compound, symmetry, method, remark, result
AgY3C, "Pnma, no. 62", DFT-r2SCAN, -, average volume per atom 23.4 Å³ per atom
OsCuSr2O6, "I4/m, no. 87", DFT-r2SCAN, -, shear elastic modulus 51.8 GPa; elastic modulus (E) 138 GPa; lateral contraction ratio ν 0.33; crystal density 7.11 g cm⁻³; B 135 GPa; elastic anisotropy (universal index) 0.53
CoNiCa2N2, "Pmmm, no. 47", r²SCAN + SOC, -, MAE/V 1.02 MJ/m³; magnetocrystalline anisotropy (MCA) 0.28 meV per magnetic atom
AlFeMn, "P4/nmm, no. 129", DFT-r2SCAN, -, shear elastic modulus 56.6 GPa; elastic modulus (E) 144 GPa; lateral contraction ratio ν 0.28; crystal density 5.70 g cm⁻³; B 105 GPa; elastic anisotropy (universal index) 3.3
C16H14CoN8, P21/c, r²SCAN+rVV10, -, number of electrons in occupied 3d states per Co atom 7.2; band center ε_3d − E_VBM of occupied Co states -2.01 eV; number of electrons in occupied 2p states per C atom 2.6; band center ε_2p − E_VBM of occupied C states -5.63 eV; number of electrons in occupied 2p states per N atom 3.5; band center ε_2p − E_VBM of occupied N states -4.59 eV
Pd2BiSe3, "P-3m1, no. 164", DFT-r2SCAN, -, average volume per atom 22.3 Å³ per atom
C2H14F2Fe2N2O10S2, P-1, r²SCAN+U+rVV10, -, elastic stiffness C44 20.8 GPa; elastic stiffness C55 15.4 GPa; elastic stiffness C66 23.0 GPa; elastic stiffness C14 1.0 GPa; elastic stiffness C15 1.6 GPa; elastic stiffness C16 -1.9 GPa
Be8Re3W, "P3m1, no. 156", DFT-r2SCAN, -, average volume per atom 9.9 Å³ per atom
LiNpO6As, "P-1, no. 2", r²SCAN+U, -, spontaneous magnetization 0.091 T
PuAgTe2, "P-421m, no. 113", r²SCAN+rVV10 shifted to the HSE06 gap, -, refractive index for 589 nm light polarised normal to the c axis 3.30; index of refraction for c-polarized light (589 nm) 2.88
CaCu2Au4, I4/mmm, DFT-r2SCAN, "metallic, and in good metals electrons carry most of the heat", "K/G 4.90; longitudinal acoustic velocity 3.35 km/s; shear wave velocity 1.34 km/s; average speed of sound 1.52 km/s; Debye characteristic temperature 174 K; κ_L,min 0.50 W/m·K"
Pd5Pt6Sb, Immm, DFT-r2SCAN, -, interband ε_2 at 3 eV 12; interband ε_2 at 5 eV 5.3